Task: estimate the MS1 result for ZrPo (P6_3/mmc) (uniaxial [1-100] strain of +1%).
Answer: calculated electronic band gap 0.00 eV

Task: estimate the PBE0 result for SnTeS4 (P-1) (P-1 ordering, 50% unlike pairs).
Answer: calculated electronic band gap 2.40 eV

Task: estimate the evGW@r2SCAN result for Sn2SeTe (Pmn2_1) (uniaxial [100] strain of +2.4%).
Answer: calculated electronic band gap 0.82 eV

Task: estimate the DFT (r2SCAN) result for a sheet of TiSn3Se8 (+1.5% uniaxial strain in its plane, at right angles to a shortest lattice vector) (remark: doubtful: the gap is so narrow that the bands may be crossed or inverted).
Answer: calculated electronic band gap 0.11 eV

Task: estimate the hybrid DFT (HSE06) result for TaLaSrBaO6 (Cm) (uniaxial [001] strain of -1.5%).
Answer: calculated electronic band gap 5.19 eV

Q: What does DD-r2SCANH give for Pb2BaTe3 (P-3m1) (under biaxial strain of +0.5% in the (0001) plane)?
A: The calculated electronic band gap is 1.83 eV.

Q: What does WC give for KH2PO3Te (Cm)?
A: The calculated electronic band gap is 2.99 eV.

Q: What does SCAN0 give for Mg3Nb2O8 (C2/m)?
A: The calculated electronic band gap is 7.16 eV.